Simulation summary

fluorine interstitial close to the amorphous Al2O3/amorphous InGaZn4O7 interface, in a-Al2O3, 0.3 Å from interface 1, nearest neighbours 2 Al (q = +3) and 1 Al + 1 Zn (q = -1)
functional: HSE
remark: one site in one model; shallow levels aren't counted; includes a wider rearrangement of the stack; a charge that is stable in HSE06 wasn't tried in r2SCAN; the defect moves or rebonds away from this site; its depth differs with its charge
stable charge state q at EF = EV (amorphous InGaZn4O7): 3 e
equilibrium defect charge in the n-type limit, EF = EC of amorphous InGaZn4O7: -1 e